First-principles data

[PET-MAD-S 1.6 (machine-learned potential)] Mg4CdHgSn2Se8 (space group Pm): bulk modulus B_0 = 41 GPa
[MACE-MPA-0 (machine-learned potential)] HfTiFe3Sb2 (space group R3m, No. 160): bulk modulus B_0 = 176 GPa
[PET-OMat-S (machine-learned potential)] WRh2Al (space group P4/mmm): bulk modulus B_0 = 239 GPa
[PET-OMat-S (machine-learned potential)] In2SnI4 (space group C2/m, No. 12): bulk modulus B_0 = 9 GPa
[PET-OMAD-S (machine-learned potential)] Y2Ga2Ge2N (space group I4/mmm, No. 139): bulk modulus B_0 = 86 GPa
[PET-OMat-S (machine-learned potential)] Ag2Sn5 (space group C2/m, No. 12) (remark: doubtful): bulk modulus B_0 = 52 GPa
[MACE-MPA-0 (machine-learned potential)] Ba2CaUO6 (space group Fm-3m, No. 225): bulk modulus B_0 = 97 GPa
[PBEsol] ZrGe2O6 (space group P-31m, No. 162): bulk modulus B_0 = 225 GPa
[PBEsol] SrPd2GaAl (space group I-4m2, No. 119): bulk modulus B_0 = 83 GPa
[SevenNet-l3i5+D3(BJ) (machine-learned potential)] Cu2ZnGeS2Te2 (space group C2, No. 5): bulk modulus B_0 = 65 GPa
[HSE06] AuGaS2 (space group P4_2/m, No. 84): bulk modulus B_0 = 9 GPa
[PBEsol] Ta4Ru2NiAl9 (space group P4mm, No. 99): bulk modulus B_0 = 165 GPa
[PBEsol] InSbSe2 (space group R-3m): bulk modulus B_0 = 46 GPa
[LDA] CaH2Te2 (space group P-3m1, No. 164): bulk modulus B_0 = 17 GPa
[HSE06] VSi (space group P213): bulk modulus B_0 = 202 GPa
[PBEsol] YIn4 (space group P2_1/m, No. 11): bulk modulus B_0 = 59 GPa